Simulation summary

Calculations on Al(EtCp)(CH3)2 adsorbed on Al/Ru-terminated RuAl(110) with rev-vdW-DF2 (remark: an adsorbate's ring lies on the surface, and has nearly left its metal) yield a minimum adsorbate–surface Al–Ru distance of 2.56 angstrom, a shortest Al_ads–Al_surf distance of 2.59 angstrom, a minimum adsorbate–surface C–Ru distance of 2.24 angstrom, a minimum adsorbate–surface C–Al distance of 2.53 angstrom, a maximum Al–C bond distance in the adsorbate of 2.08 angstrom and a longest intra-adsorbate C-C bond length of 1.54 angstrom.